Simulation summary

| Compound | Space group | Case | experimental value | Method | Remark | Result |
|---|---|---|---|---|---|---|
| TiAl3O6 | R3 | - | - | PBE | doubtful: it includes the strain energy of another functional's geometry | formation enthalpy -2.86 eV/atom |
| La<sub>4</sub>S<sub>5</sub>O | Cm, #8 | ε<sub>biax</sub> = -3.6% in the (001) plane | - | PBE | - | energy relative to the unstrained structure 18.01 meV atom⁻¹; average of the two in-plane principal stresses (tension taken as positive) -3.145 GPa |
| Pb<sub>2</sub>BiTaO<sub>6</sub> | P4/mmm, #123 | - | - | r2SCAN | - | cell volume per atom 15.3 A^3/atom |
| Al<sub>5</sub>InN<sub>6</sub> | C2/m, #12 | - | - | PET-MAD-S 1.6 (machine-learned potential) | - | formation enthalpy -1.13 eV/atom |
| PtSe<sub>2</sub> | - | two-dimensional crystal | - | PW91 | - | conduction band minimum below the vacuum level 4.37 eV |
| BaBi<sub>2</sub>V<sub>2</sub>O<sub>9</sub> | Cmc2<sub>1</sub>, #36 | - | - | r2SCAN | - | largest local spin magnetic moment μ<sub>spin</sub> 0.000 μB |
| HfO<sub>2</sub> | P4<sub>2</sub>/mnm, #136 | fixed IrO<sub>2</sub> cell | unstrained HfO2 (amorphous): band gap = 5.7 eV (electron energy loss spectroscopy) | vdW-DF-cx | - | calculated band gap E<sub>g</sub> 4.35 eV |
| Hg5S3Se2 | R3m | - | - | PET-MAD-S 1.6 (machine-learned potential) | - | elastic stiffness constant C<sub>44</sub> 11.26 GPa |